Calculated properties

trigonal Ta2N (space group P-31m, #162), Se_{N} (site 2 of 2), 1 in 9 / LDA / DOS within ~0.4 eV of EF 0.436 states/eV per atom
LaHfGe3 (space group P63/mmc), neutral He interstitial, 30-atom cell / PBEsol / DOS within ~0.4 eV of EF 0.263 states/eV per atom